Calculated properties

| crystal | space group | functional | computed band gap [eV] |
|---|---|---|---|
| RbNaTa2O6 | Fm-3m | HSE06 hybrid DFT | 3.54 |
| La2VAsO8 | No. 119 | HSE06 hybrid DFT | 5.07 |